Task: estimate the r2SCAN+rVV10 result for H2O adsorbed on a full inhibitor layer of CF3COOH (bound by CF3COOH + NH2* → C2O2F3* + NH3; 3.4 per nm²) on amorphous Si3N4 with 4.3 NH2 and 4.3 NH per nm² (1.16 nm² cell) (remark: one patch of a glass that a learned potential made; the slab has a lower form).
Answer: shift in the slab cell's dipole moment caused by adsorption (positive end towards vacuum counted as positive) 0.09 e Å, zero-point energy (ZPE) contribution to the adsorption energy 0.08 eV and harmonic entropy change of adsorption, ΔS_ads(250 °C, 1 bar) -128 J/(mol K)

Task: estimate the r2SCAN+rVV10 result for a C atom (bonded to H and 2 C, and to Si of the surface) of intact adsorbed Pt(MeCp)Me3 on Si(100)-p(2×2) (clean, buckled dimers) (adsorbate coverage of 0.85 per nm²) (remark: partly dissociated, with a bond stretched by over 18%; at best metastable, as a reacted form is lower).
Answer: interatomic distance between bonded C and H atoms 1.11 Å, shortest C–C bond 1.47 Å, max. C-C bond distance 1.50 Å, carbon–silicon bond distance to the surface 1.94 Å and height relative to the topmost heavy atom of the surface before adsorption 1.5 Å

Experimentally, Ag2F (P-3m1) has a = 2.99, c = 5.71 Å (CdI2 type (C6)).
Task: estimate the GGA-PBEsol result for silver subfluoride (Ag2F) (P-3m1).
Answer: unit-cell parameter a 2.945 Å and cell length c 5.740 Å

Task: estimate the r2SCAN on r2SCAN+rVV10 geometries result for an unsupported 8-cation-layer ZrO2 (011) slab cleaved from the centrosymmetric orthorhombic Pbcn phase (Miller indices referred to a 5.0 × 5.6 × 5.2 Å cell, 3 H2O adsorbed per 38 Å² surface cell on each side) (remark: not checked against measurements; the Pbcn crystal isn't quite a minimum; sensitive to the arrangement of H).
Answer: absolute value of the vacuum-level discontinuity across the film 0.53 eV

Q: What does DFT-LDA give for polar orthorhombic (Pca21) ZrO2 with Ti on 6.25% of the cation sites ((111) film at -1% biaxial strain, one quasi-random Zr30Ti2O64 cell, single domain, axis 1 the long one and 3 along the polarization as counted from fluorite) (remark: not checked against measurements)?
A: The piezoelectric stress coefficient e33 is -2.10 C m⁻², the piezoelectric stress coefficient e31 is -1.33 C m⁻², the piezoelectric stress coefficient e32 is -1.95 C m⁻², the piezoelectric stress coefficient e15 is -0.23 C m⁻² and the piezoelectric stress coefficient e24 is 0.83 C m⁻².

Task: estimate the r2SCAN+rVV10 result for the band of the O-H stretch of hydrogen-bonded OH bonded to two Hf (the lower in wavenumber of 2 such; one mode per cell) at the reacting site after the step O-H* + MoO2Cl2 → O-MoO2Cl* + HCl on hydroxylated monoclinic HfO2(-111) with terminal and bridging OH densities of 2.3 and 2.3 nm⁻² respectively (in-plane cell area of 1.3 nm²) (remark: such values missed their lab check in r2SCAN+rVV10; the product may have lower forms; rough for a hydrogen-bonded group).
Answer: anharmonic frequency (Morse estimate) 2975 cm⁻¹

Q: What does DFT-LDA give for a vertical heterostructure of anti-aligned WSe2 (bottom, AbA) and MoSe2 (top, CbC) monolayers (sites lettered from the bottom, anions in capitals, strained to a common lattice, in an applied vertical field D/ε0, positive upward, atoms held fixed, steps are vacuum above minus below, without the applied field's own drop) (remark: not checked against measurements)?
A: The potential step ΔV under a vertical field of 2 V/nm is 2212.3 mV.

Task: estimate the r2SCAN with a full core hole result for an O atom (neighbours Zn at 1.93 Å (which has 4 O), In at 2.08 Å (5 O), Zn at 2.12 Å (4 O), In at 2.24 Å (6 O); 2.93 Å from the defect) at an O vacancy (charge +2; the missing O was bonded to 1 In and 3 Zn; nearest metals Zn at 2.3 Å, Zn at 2.3 Å, Zn at 2.5 Å, In at 2.5 Å and Zn at 3.0 Å) in amorphous ternary oxide containing indium and zinc in a mole ratio of 1 to 1 (spectrum broadened by 1 eV, photon energies calibrated using the experimental ZnO peak) (remark: not checked against measurements; a learned potential made the glass).
Answer: O K-edge XAS peak cross-section (1st of 3 peaks) 0.87 Mb, maximum cross-section σ_max of O K-edge absorption peak 2 of 3 0.66 Mb and peak absorption cross section σ_peak at the oxygen K edge (3rd peak out of 3) 0.54 Mb